Calculations on oxidation of the Si-Si bond of SiH(SiH3)F-SiH3 (Si cluster model) by H2O2(aq) with F⁻(aq) (3 more explicit waters, c(etchant) = 1 mol/L, etchant preassembled, oxidation in multiple steps) with r²SCAN-D4/SMD//B3LYP-D4 (remark: this method missed its lab check; the change with temperature is unreliable) yield a log10 of the reaction rate per bond in 1/s from the Eyring equation at 80 °C with the preassociated etchant complex at 1 M of 6.2. Calculations on the aqueous cleavage of the Mo-O bond of MoO2(OH)-OMoO2OH (a cluster model of MoO3) by water (3 further explicit waters, in pure water, hydrolysis) with r²SCAN-D4/SMD//B3LYP-D4 (remark: this method missed its lab check; the change with temperature is unreliable; the metal has fewer neighbors than in many solids, so may react far more easily than its film; the metal may hold too few waters; ωB97M-V's barriers on metals are below measured ones; forms with a further bridge, which can be much lower, were left out) yield a log₁₀(k_TST/s⁻¹) per bond (pure H₂O, 80 °C) of 9.1 and a log₁₀(k_TST/s⁻¹) per bond (pure H₂O, 160 °C) of 9.1. Calculations on OH⁻ attack on an Al(OH)F(H2O)-NHAl(OH)2(H2O) cluster representing AlN with Al–N bond rupture in aqueous medium (hydrolysis reaction, 3 additional explicit waters, etchant concentration 1 mol/L) with PBE0-D3(BJ)/SMD//B3LYP-D4 (remark: this method missed its lab check; the change with temperature is unreliable; the metal has fewer neighbors than in many solids, so may react far more easily than its film; the metal may hold too few waters; ωB97M-V's barriers on metals are below measured ones; forms with a further bridge, which can be much lower, were left out) yield a common logarithm of the transition-state theory (TST) rate per bond per second in 1 molar etchant at 80 °C of 5.5. With PBE0-D3(BJ)/SMD//B3LYP-D4, we obtain for Ge–Ge oxidation in Ge(GeH3)2(OH)–GeH3 (Ge cluster model) by CH3CO3H(aq) (3 extra explicit waters, c(etchant) = 1 mol/L, oxidation in one step) (remark: this method missed its lab check; the change with temperature is unreliable; ωB97M-V's barriers for Ge and SiGe are far above those from measured etch rates) a common logarithm of the transition-state theory (TST) rate per bond per second in 1 molar etchant at 80 °C of -4.6. Calculations on aqueous Ge–Ge hydrolysis of the germanium model cluster Ge(GeH3)(OH)2–GeH3 (2 additional explicit water molecules, pure water, direct pathway without an adduct) with LC-ωPBE-D3(BJ)/SMD//B3LYP-D4 (remark: this method missed its lab check; the change with temperature is unreliable; ωB97M-V's barriers for Ge and SiGe are far above those from measured etch rates) yield a log₁₀(k_TST/s⁻¹) per bond (pure H₂O, 80 °C) of -12.7 and a log₁₀(k_TST/s⁻¹) per bond (pure H₂O, 160 °C) of -9.7. Calculations on the splitting of the germanium model compound GeH2(GeH3)-GeH3 at the Ge-Ge bond by the HF2⁻ anion in water (no additional explicit waters, 1 M etchant, direct pathway without adduct formation) with ωB97M-V/C-PCM//B3LYP-D4 (remark: this method missed its lab check; the change with temperature is unreliable; with so few waters the barrier may be far off; ωB97M-V's barriers for Ge and SiGe are far above those from measured etch rates) yield a common logarithm of the transition-state theory (TST) rate per bond per second in 1 molar etchant at 80 °C of -7.3. Calculations on the reaction in which H2O2 keeps its own O–O bond while splitting the Al–O bond of Al(OH)2(H2O)–OSi(OH)3 (a cluster model of aluminum silicate) in water (pathway with the entering group first bound to the metal, at 1 M etchant with 3 more explicit waters) with r²SCAN-D4/SMD//B3LYP-D4 (remark: this method missed its lab check; the change with temperature is unreliable; the metal has fewer neighbors than in many solids, so may react far more easily than its film; the metal may hold too few waters; ωB97M-V's barriers on metals are below measured ones; forms with a further bridge, which can be much lower, were left out) yield a common logarithm of the transition-state theory (TST) rate per bond per second in 1 molar etchant at 80 °C of 5.2. With ωB97M-V/C-PCM//B3LYP-D4, we obtain for Ge–N bond cleavage in GeF3-NHGe(OH)3 (a cluster model of the oxidized germanium nitride surface) by F⁻ in aqueous solution (3 additional explicit water molecules, 1 M etchant, associative mechanism) (remark: this method missed its lab check; the change with temperature is unreliable) a common logarithm of the transition-state theory (TST) rate per bond per second in 1 molar etchant at 80 °C of 5.9. Calculations on F⁻-induced Si-H bond rupture in the SiH2(GeH3)-H cluster of SiGe, with NH4⁺, in water (3 extra explicit H2O, [preassociated etchant] = 1 M, associative mechanism) with DLPNO-CCSD(T)/CBS//B3LYP-D4 plus ωB97M-V/SMD solvation (remark: this method missed its lab check; the change with temperature is unreliable) yield a log10 of the reaction rate per bond in 1/s from the Eyring equation at 80 °C with the preassociated etchant complex at 1 M of -3.7. Calculations on the oxidation of the Si–H bond in the silicon cluster model Si(SiH3)2(OH)–H by aqueous H2SO5 (3 more explicit waters, c(etchant) = 1 mol/L, etchant preassembled, oxidation in multiple steps) with r²SCAN-D4/SMD//B3LYP-D4 (remark: this method missed its lab check; the change with temperature is unreliable) yield a log10 of the reaction rate per bond in 1/s from the Eyring equation at 80 °C with the preassociated etchant complex at 1 M of 0.1 and a log10 of the reaction rate per bond in 1/s from the Eyring equation at 130 °C with the preassociated etchant complex at 1 M of 0.6. With LC-ωPBE-D3(BJ)/SMD//B3LYP-D4, we obtain for Ga–O bond cleavage in Ga(OH)F(H2O)-OGa(OH)2(H2O) (a cluster model of Ga2O3) by HCl in aqueous solution (3 additional explicit water molecules, 1 M preassociated etchant, incoming ligand binds to the metal first) (remark: this method missed its lab check; the change with temperature is unreliable; the metal has fewer neighbors than in many solids, so may react far more easily than its film; the metal may hold too few waters; ωB97M-V's barriers on metals are below measured ones; forms with a further bridge, which can be much lower, were left out) a log10 of the reaction rate per bond in 1/s from the Eyring equation at 80 °C with the preassociated etchant complex at 1 M of 5.6. Calculations on F⁻-induced W–O bond scission in the WO3 model cluster WO2(OH)-OWO2OH in water (pathway with the entering group first bound to the metal, at 1 M etchant with 2 more explicit waters) with ωB97M-V/C-PCM//B3LYP-D4 (remark: this method missed its lab check; the change with temperature is unreliable; the metal has fewer neighbors than in many solids, so may react far more easily than its film; the metal may hold too few waters; ωB97M-V's barriers on metals are below measured ones; forms with a further bridge, which can be much lower, were left out) yield a common logarithm of the transition-state theory (TST) rate per bond per second in 1 molar etchant at 80 °C of 7.7. With ωB97M-V/C-PCM//B3LYP-D4, we obtain for the aqueous oxidation of the Zn-Se bond of Zn(OH)(H2O)2-SeH (a cluster model of ZnSe) by Br2 (3 further explicit waters, etchant at 1 mol/L, multistep oxidation) (remark: this method missed its lab check; the change with temperature is unreliable; the metal has fewer neighbors than in many solids, so may react far more easily than its film; the metal may hold too few waters; ωB97M-V's barriers on metals are below measured ones) a common logarithm of the transition-state theory (TST) rate per bond per second in 1 molar etchant at 80 °C of 11.5. Calculations on water-driven Si-H bond cleavage of the silicon native oxide model Si(OSiH3)(SiH3)2-H in aqueous solution with NH3 assisting (3 additional explicit water molecules, 1 M etchant, associative mechanism) with LC-ωPBE-D3(BJ)/SMD//B3LYP-D4 (remark: this method missed its lab check; the change with temperature is unreliable) yield a common logarithm of the transition-state theory (TST) rate per bond per second in 1 molar etchant at 80 °C of 1.6. With r²SCAN-D4/SMD//B3LYP-D4, we obtain for H2PO4⁻ attack on an In(OH)2(H2O)-OIn(OH)2(H2O) cluster representing In2O3 with In–O bond rupture in aqueous medium (pathway with the entering group first bound to the metal, at 1 M etchant with 3 more explicit waters) (remark: this method missed its lab check; the change with temperature is unreliable; the metal has fewer neighbors than in many solids, so may react far more easily than its film; the metal may hold too few waters; ωB97M-V's barriers on metals are below measured ones; forms with a further bridge, which can be much lower, were left out) a common logarithm of the transition-state theory (TST) rate per bond per second in 1 molar etchant at 80 °C of 6.4 and a common logarithm of the transition-state theory (TST) rate per bond per second in 1 molar etchant at 160 °C of 7.5. Calculations on the aqueous cleavage of the Al-N bond of Al(OH)2(H2O)-NHAl(OH)2(H2O) (a cluster model of AlN) by H3PO4 (3 further explicit waters, etchant at 1 mol/L, a path on which the metal first binds the new group) with LC-ωPBE-D3(BJ)/SMD//B3LYP-D4 (remark: this method missed its lab check; the metal has fewer neighbors than in many solids, so may react far more easily than its film; the metal may hold too few waters; ωB97M-V's barriers on metals are below measured ones; forms with a further bridge, which can be much lower, were left out) yield a common logarithm of the transition-state theory (TST) rate per bond per second in 1 molar etchant at 25 °C of 2.2. With LC-ωPBE-D3(BJ)/SMD//B3LYP-D4, we obtain for the wet-etch reaction in which HF in water breaks the Si-Si bond of silicon modeled as a SiH2(SiH3)-SiH3 cluster (explicit solvation by 4 extra waters, 1 molar etchant, direct channel, not via an adduct) (remark: this method missed its lab check; the change with temperature is unreliable) a common logarithm of the transition-state theory (TST) rate per bond per second in 1 molar etchant at 80 °C of -6.4. Calculations on the aqueous cleavage of the Si-N bond of SiF3-N(SiH3)2 (a cluster model of silicon nitride) by acid hydrolysis with H3O⁺ (6 further explicit waters, etchant at 1 mol/L, associative path) with r²SCAN-D4/SMD//B3LYP-D4 (remark: this method missed its lab check; the change with temperature is unreliable; probably too high, as the hydronium must stay beside the bond; ωB97M-V's Si-N barriers are far below those from measured etch rates) yield a common logarithm of the transition-state theory (TST) rate per bond per second in 1 molar etchant at 80 °C of 5.8 and a common logarithm of the transition-state theory (TST) rate per bond per second in 1 molar etchant at 160 °C of 5.3. With r²SCAN-D4/SMD//B3LYP-D4, we obtain for the aqueous cleavage of the Si-O bond of Si(CH2NH2)(OH)2-OSiH3 (a cluster model of a low-k film or a silane's monolayer) by H3PO4 (3 further explicit waters, etchant at 1 mol/L, associative path) (remark: this method missed its lab check; the change with temperature is unreliable) a common logarithm of the transition-state theory (TST) rate per bond per second in 1 molar etchant at 80 °C of 5.4 and a common logarithm of the transition-state theory (TST) rate per bond per second in 1 molar etchant at 160 °C of 6.6. With r²SCAN-D4/SMD//B3LYP-D4, we obtain for the aqueous cleavage of the Si-P bond of SiH2(OH)-PH2 (a cluster model of phosphorus-doped silicon) by acid hydrolysis with H3O⁺ (explicit solvation by 3 extra waters, 1 molar etchant, direct channel, not via an adduct) (remark: this method missed its lab check; the change with temperature is unreliable; probably too high, as the hydronium must stay beside the bond) a common logarithm of the transition-state theory (TST) rate per bond per second in 1 molar etchant at 80 °C of 2.0 and a common logarithm of the transition-state theory (TST) rate per bond per second in 1 molar etchant at 160 °C of 2.3. With ωB97M-V/C-PCM//B3LYP-D4, we obtain for the Ge-Ge bond of the germanium cluster model Ge(OH)3-GeH3 undergoing oxidation by peroxyacetic acid plus HF in aqueous solution (3 more explicit waters, c(etchant) = 1 mol/L, etchant preassembled, oxidation in multiple steps) (remark: this method missed its lab check; the change with temperature is unreliable; ωB97M-V's barriers for Ge and SiGe are far above those from measured etch rates) a log10 of the reaction rate per bond in 1/s from the Eyring equation at 80 °C with the preassociated etchant complex at 1 M of -2.4. Calculations on the aqueous cleavage of the Si-As bond of SiH2(OH)-AsH2 (a cluster model of arsenic-doped silicon) by acid hydrolysis with H3O⁺ (3 additional explicit water molecules, 1 M etchant, associative mechanism) with r²SCAN-D4/SMD//B3LYP-D4 (remark: this method missed its lab check; the change with temperature is unreliable; probably too high, as the hydronium must stay beside the bond) yield a common logarithm of the transition-state theory (TST) rate per bond per second in 1 molar etchant at 80 °C of 0.5 and a common logarithm of the transition-state theory (TST) rate per bond per second in 1 molar etchant at 160 °C of 1.0. Calculations on the aqueous-phase reaction of OH⁻ and N(CH3)4⁺ with the silicon cluster model SiH2(OH)-SiH3 that breaks the Si–Si bond (3 extra explicit H2O, [preassociated etchant] = 1 M, associative mechanism) with r²SCAN-D4/SMD//B3LYP-D4 (remark: this method missed its lab check; the change with temperature is unreliable) yield a log10 of the reaction rate per bond in 1/s from the Eyring equation at 80 °C with the preassociated etchant complex at 1 M of 4.3. With LC-ωPBE-D3(BJ)/SMD//B3LYP-D4, we obtain for Si–O bond cleavage in SiF3-OSi(OH)3 (a cluster model of SiO2) by H3PO4 together with H3O⁺ in aqueous solution (3 extra explicit H2O, [preassociated etchant] = 1 M, associative mechanism) (remark: this method missed its lab check; the change with temperature is unreliable) a log10 of the reaction rate per bond in 1/s from the Eyring equation at 80 °C with the preassociated etchant complex at 1 M of 2.3 and a log10 of the reaction rate per bond in 1/s from the Eyring equation at 160 °C with the preassociated etchant complex at 1 M of 2.0.